First-principles data

r2SCAN ΔSCF predicts that B(Si)-P(Si) in β-silicon nitride (charge 0, atom: B with 4 N at 1.56 to 1.77 Å, part of the defect) (remark: such values missed their lab check, which had only other elements) has a B 1s core-level binding energy shift relative to substitutional B on the Si site in charge state -1 of 0.78 eV, an initial-state contribution to the B 1s core-level shift relative to substitutional B on the Si site in charge state -1 of 0.81 eV and a core-hole screening contribution to the B 1s binding-energy shift with respect to substitutional B_Si with charge -1 of -0.03 eV.

hybrid DFT (HSE06) predicts that Ca(i) in c-silicon (charge +1, spin 1/2, about C3v symmetry, nucleus: Si with 4 Si at 2.34 to 2.49 Å and 1 Ca at 2.81 Å, 2.81 Å from the atom with the most spin, mean of 3 alike) (remark: probably depends on the cell's size) has a net unpaired spin inside the atomic Voronoi polyhedron of 0.023 electrons, a spin-up minus spin-down p occupation in the atom's PAW sphere of 0.002 electrons and a d-orbital spin population in the atom's PAW sphere of 0.002 electrons.

transition-state theory on rev-vdW-DF2//r2SCAN+rVV10 predicts that the ligand transfer F* + SiCl4 → Cl* + SiFCl3, which hands Cl to a top Zn atom (originally bonded to 4 F and 1 O) on fluorinated (10-10) facet of wurtzite-phase ZnO carrying 11.9 F per square nanometre (A = 1.34 nm² per surface cell) (remark: r2SCAN+rVV10 missed its lab check on barriers; the surface is metastable, as it has a lower form) has a log10 of the rate per vacant site in s⁻¹ for barrier crossing from the gas phase, 1 Torr and 150 °C of -2.6, a log10 of the rate per vacant site in s⁻¹ for barrier crossing from the gas phase, 1 Torr and 250 °C of -1.9, a log10 of the rate per vacant site in s⁻¹ for barrier crossing from the gas phase, 1 Torr and 350 °C of -1.4, a log10 of the unimolecular rate constant in s⁻¹ at 150 °C, adsorbed state to transition state of 4.5, a log10 of the unimolecular rate constant in s⁻¹ at 250 °C, adsorbed state to transition state of 5.9 and a log10 of the unimolecular rate constant in s⁻¹ at 350 °C, adsorbed state to transition state of 6.8.

r2SCAN+rVV10 gives Pca2₁ HfO2 with 6.25% Sc on cation sites, compensated by vacancies on 1.56% of O sites (ε_biax = -3%, (001) film, one Hf30Sc2O63 SQS, monodomain, axes: 1 long, 3 along P (P = 0 in fluorite)) a clamped-ion piezoelectric coefficient e33 of 0.65 C/m², a piezoelectric tensor component e33, internal-displacement contribution of -1.03 C/m² and a clamped-ion elastic stiffness constant c33 of 477 GPa.

rev-vdW-DF2 gives SiH3F adsorbed on the Ir (211) facet (remark: some starts fell apart, so it may be short-lived) a fluorine–silicon bond length in the adsorbate of 1.64 angstrom and a silicon–hydrogen bond length in the adsorbate of 1.49 angstrom.

r2SCAN+rVV10 predicts that (-111) surface of hydroxylated monoclinic ZrO2, 4.5 bridging OH groups per nm², following adsorption of 3.0 HF per nm² (A = 1.33 nm² per surface cell) (remark: a rebuilt layer, which a real surface needn't reach) has a pre-modification mean Bader charge of surface O that becomes bonded to 1 added H of -1.27 e, a mean Bader charge of surface O bonded to 1 added H, after modification of -1.29 e, a pre-modification average O–Zr back-bond distance (bonds that remain unbroken) at surface O sites that bind 1 added H of 2.164 angstrom and an average backbond length to Zr after the modification for surface O bound to 1 of the added H (intact backbonds only) of 2.311 angstrom.

r2SCAN+rVV10 predicts that SiMe4 adsorbed on bare Cu(111) (adsorbed without dissociation, 1.14/nm²) has a surface preparation energy (distortion to the adsorption geometry) of 0.00 eV, an E(adsorbate in adsorbed geometry) − E(relaxed free adsorbate) of 0.01 eV, an interaction energy (E_int) of the distorted fragments, adsorbate and surface of -0.47 eV and a nonlocal vdW term of the adsorption energy of -0.35 eV.

HSE06-D3(BJ)//r2SCAN+rVV10 predicts that the reaction Sc* + 3 F* + 2 Al(CH3)3(g) → Sc vacancy + ScF(CH3)2(g) + 2 AlF(CH3)2(g) at a top Sc atom (originally bonded to 5 F) on fivefold site on the (100) surface of ScF3 (A = 1.62 nm² per surface cell) (remark: r2SCAN+rVV10 missed its lab check on which materials etch; the vacancy's form may be peculiar to r2SCAN+rVV10) has an overall energy of reaction per atom etched of 6.88 eV.

hybrid DFT (HSE06) predicts that F(i) in zinc-blende SiGe (an ordered alloy, charge 0, spin 1/2, about Cs symmetry, nucleus: Ge with 1 F at 2.20 Å and 3 Si at 2.36 Å, with the most spin) (remark: this charge is never the stable one; the isotropic part lacks core polarization) has a ⁷³Ge principal hyperfine coupling constant of smallest magnitude of -61.8 MHz, a ⁷³Ge hyperfine principal value A2 (ordered by magnitude) of -61.8 MHz and a ⁷³Ge A-tensor eigenvalue of largest magnitude of -111 MHz.

hybrid DFT (HSE06) gives Cr(i) in boron carbide (space group Cm, No. 8) (remark: a lower state may be missing; less sure for a partly filled d or f shell; a charge may not be stable; the host's gap may be too narrow; this method missed its lab check) an ε(3+/2+) − Ev of 0.02 eV and an Ec − ε(3+/2+) of 3.78 eV.

hybrid DFT (HSE06) gives Sn on Al's site in α-Al2O3 (space group R-3c) (in its lowest form at each charge) (remark: not checked against measurements) a ΔV_rel (q = -1, EF = EV) of 16.9 Å^3, a V_rel (q = -1, EF = CBM) of 8.7 Å^3, a rate of change of the formation energy with equibiaxial tensile strain in (001), charge -1, Fermi level at the top of the valence band of -640 meV/% and a dE_f/dε (uniaxial stress ∥ [100], tensile ε > 0, q = -1, EF = E_VBM) of -224 meV/%.

rev-vdW-DF2 predicts that Mo(HI)(NH)I3 on Mo/N-terminated β-Mo2N(001) (remark: the program warned about an electronic state; some starts fell apart, so it may be short-lived) has a shortest Mo_ads–Mo_surf distance of 2.66 angstrom, a shortest I-Mo distance (adsorbate I, surface Mo) of 2.80 angstrom, a shortest N-Mo distance (adsorbate N, surface Mo) of 1.97 angstrom, a longest intra-adsorbate Mo-I bond length of 3.02 angstrom, an iodine–hydrogen bond length in the adsorbate of 1.65 angstrom and a molybdenum–nitrogen bond length in the adsorbate of 1.92 angstrom.

r2SCAN ΔSCF predicts that a Zn atom (neighbours O at 1.88, 1.88 and 1.94 Å; nearest metal Zn at 2.78 Å; 2.52 Å from the defect) at an O vacancy (charge +2; the missing O was bonded to 4 Zn; nearest metals Zn at 2.1 Å, Zn at 2.5 Å, Zn at 2.6 Å, Zn at 2.7 Å and Zn at 3.7 Å) in amorphous InZnO_x (In/Zn = 1/5) (remark: not checked against measurements; a learned potential made the glass; includes a lasting rearrangement of the glass; without the cell's charged background, about 0.2 eV higher per unit of positive charge) has a Zn 2p core-level shift (CLS) from the mean Zn binding energy in the pristine film of 0.89 eV.

r2SCAN-D4/SMD//B3LYP-D4 gives the breaking of the Si-N bond in a cluster model of SiCN, Si(OH)3-NHCH3, by HF with H3O⁺ participation in the aqueous phase (with 3 extra water molecules treated explicitly, 1 mol L⁻¹ preassembled etchant, via an associative pathway) (remark: this method missed its lab check; the change with temperature is unreliable; ωB97M-V's Si-N barriers are far below those from measured etch rates) a per-bond log10 TST rate (rate in s⁻¹) for 1 M preassociated etchant at T = 80 °C of 7.5.

rev-vdW-DF2 gives W_Co in CoSi(100) (Co/Si-terminated, site depth 3.0 Å) (remark: this method missed its lab check on pure metals; the clean slab may be magnetic) a ΔE for host + W(s) → host with W replacing one Co + Co(s, ferromagnetic) of 2.19 eV.

r2SCAN+rVV10 gives Al0.75Sc0.25N, layered hexagonal, buckling suppressed by constraint, Lu dopant on 2.08% of cation sites (no applied stress, one SQS realization with cell contents Al35Sc12LuN48) an effective CN of Al of 4.6, a mean bond distance of Al to its bonded neighbours of 1.971 angstrom, an effective CN of Sc of 4.9, a mean bond distance of Sc to its bonded neighbours of 2.104 angstrom, an effective CN of Lu of 4.8 and a mean bond distance of Lu to its bonded neighbours of 2.154 angstrom.

ωB97M(2)//PBE0-D3(BJ) gives the gas-phase reaction MgCp(OH) → MgCp + OH (remark: not checked against measurements) a bond dissociation enthalpy at 298 K of 442.9 kJ mol⁻¹.

DFT (r2SCAN) predicts that an N atom (bonded to 5 Ti at 2.04 to 2.15 Å; 3.5 Å from the defect's centre; in the electrode's outer plane) at Si on Hf's site (3.1 Å into the amorphous HfO2 from the electrode's outer plane) in a stack of TiN(001)/a-HfO2/TiN(001) stack with 5.2 extra O atoms per nm² (remark: one small model of the interface; the stack has a lower, rebuilt form) has a ground-state Bader charge of N of -1.66 e.

hybrid DFT (HSE06) gives an In atom (bonded to 6 O at 2.13 to 2.32 Å; 0.7 Å into the amorphous InGaZn4O7 from the interface) in a stack of amorphous Al2O3/amorphous InGaZn4O7 heterostructure (remark: one small model of the interface) a ground-state intrinsic atomic orbital (IAO) charge on the indium atom of 1.25 e.

DFT (r2SCAN) predicts that a Zn atom (bonded to 4 O; to 3 O without the defect; 2.75 Å from the defect) at an O vacancy (charge +2; the missing O was bonded to 4 Zn; nearest metals Zn at 1.9 Å, Zn at 2.4 Å, Zn at 2.7 Å, Zn at 2.8 Å and Ga at 3.1 Å) in amorphous GaZnO_x (Ga/Zn = 1/5) (remark: not checked against measurements; a learned potential made the glass; includes a lasting rearrangement of the glass; without the cell's charged background, about 0.2 eV higher per unit of positive charge; with the core hole its sign may differ) has an initial-state Zn 1s binding energy relative to the average for zinc in the defect-free film of 0.35 eV and a change in the atom's initial-state Zn 1s binding energy on introducing the defect of -0.20 eV.

CCSD(T)//ωB97X-D3(BJ) gives the metathesis reaction SiH2I2 + Al(CH3)3 → SiH2ICH3 + Al(CH3)2I in the gas phase (remark: not checked against measurements) a ΔrH(298 K) of -91.9 kJ mol⁻¹.

r2SCAN on HSE06 geometries gives Va(B) in h-boron nitride (at the measured lattice, charge -1, spin 1, about D3h symmetry, nucleus: B with 3 N at 1.40 to 1.47 Å, 1.4 Å from the atom with the most spin, mean of 6 alike) (remark: in a test radical the isotropic part was over 25% off the all-electron value) an isotropic component of the boron-11 hyperfine interaction of -2.33 MHz and a ¹¹B anisotropic hyperfine constant b (A∥ = a + 2b) of 2.78 MHz.

r2SCAN+rVV10 gives a 4-atom W cluster on Ta(110) (lowest form found, unreacted with the surface) (remark: this method missed its lab check) an Eb/n relative to isolated adatoms (positive = attractive) of 0.64 eV, an E_detach (one atom to an isolated adatom) of 1.13 eV, an E_f/atom, referenced to the bulk metal of 1.22 eV, an Eb = (E_slab + n E_atom − E_cluster/slab)/n of 7.13 eV and a ΔE of fission into supported clusters of size 2 and 2 of 1.56 eV.

binary-encounter-Bethe (BEB) theory on Hartree-Fock orbitals with an ωB97M-V threshold gives gaseous Ru(C2H4)(CO)3 (name: tricarbonyl(ethylene)ruthenium) (remark: not checked against measurements; Hartree-Fock's electronic state may differ from DFT's) a total electron impact ionisation cross-section at 50 eV of 15.9 Å², a total electron impact ionisation cross-section at 70 eV of 17.4 Å², a total electron impact ionisation cross-section at 100 eV of 17.6 Å², a total electron impact ionisation cross-section at 200 eV of 14.8 Å², a total electron impact ionisation cross-section at 500 eV of 9.07 Å² and a total electron impact ionisation cross-section at 1000 eV of 5.60 Å².

B3LYP-D4/C-PCM predicts that the second transition state in the aqueous oxidation of the Si-Si bond of SiH(SiH3)2-SiH3 (a cluster model of silicon) by H2O2 with F⁻ (3 further explicit waters, etchant at 1 mol/L, its parts already together, multistep oxidation; at this point: Si-O forms, Si-Si breaks, O-O breaks and H transfer) has a distance between the central Si and the leaving Si of 2.488 angstrom, a modulus of the imaginary frequency ωi of 526 1/cm, an interatomic distance r(Si-O) for the developing bond of 2.534 angstrom and an attack angle relative to the bond to the leaving group of 42 °.

DFT (LDA) predicts that the tetragonal (P42/nmc) phase of ZrO2 doped with Y on 6.25% of cation sites, with 1.56% of the O sites vacant for charge compensation (no applied stress, one SQS realization with cell contents Zr30Y2O63) (remark: not checked against measurements) has a theoretical bandgap energy (counting any defect levels) of 3.9 eV.

DFT (r2SCAN) gives the aluminum vacancy on a D022-structured Al3Hf surface with (001) orientation and an outermost Al layer (most stable rearrangement of the surface atoms found with 1×1 periodicity) (remark: this method missed its lab check on pure metals' adatoms) a migration energy barrier of 0.45 eV and a diffusion activation energy including the defect formation energy, for the stoichiometric crystal at 300 °C of 0.64 eV.

ωB97X-D3(BJ) predicts that gaseous LaCl3 (name: lanthanum trichloride) has a zero-point energy EZP of 0.074 eV.

PBE0-D3(BJ) predicts that the gas-phase reaction BMe2(iPr) → BHMe2 + propene (remark: not checked against measurements) has a ΔH_rxn at 298 K of 131.6 kJ mol⁻¹ and a reaction entropy at a temperature of 298 K and a pressure of 1 bar of 166 J/(mol K).

hybrid DFT (HSE06) predicts that an adatom of Ti on free-standing monolayer SnO (remark: the same atoms are lower as another defect; such values missed their lab check) has an ε(2+/1+) − Ev of 0.96 eV, an Ec − ε(2+/1+) of 3.03 eV, a (+2/+1) transition level referenced to vacuum of -5.14 eV, an ε(1+/0) − Ev of 2.22 eV, an Ec − ε(1+/0) of 1.77 eV and a (+1/0) transition level referenced to vacuum of -3.88 eV.

ωB97M-V//ωB97X-D3(BJ) predicts that removal of a neutral NH2 fragment from GeF(NH2)3⁺ in vacuum to leave GeF(NH2)2⁺ (remark: not checked against measurements) has an energy of dissociation at 0 K of 1.68 eV.

hybrid DFT (HSE06) gives a Zr atom (bonded to 7 O at 1.99 to 2.53 Å; 1.1 Å into the orthorhombic Hf0.5Zr0.5O2 from the interface) in a stack of amorphous Al2O3 with an orthorhombic Hf0.5Zr0.5O2(100) overlayer (remark: one small model of the interface; the alloy is an ordered stand-in) a ground-state intrinsic atomic orbital (IAO) charge on the zirconium atom of 1.66 e.